gas-phase DEA reaction TaH2Cl2 + e⁻ → TaH2Cl⁻ + Cl
functional: PBE0-D3(BJ)//ωB97X-D3(BJ)
remark: not checked against measurements; a ground state's spin is unsure
0 K thermochemical threshold energy: 3.89 eV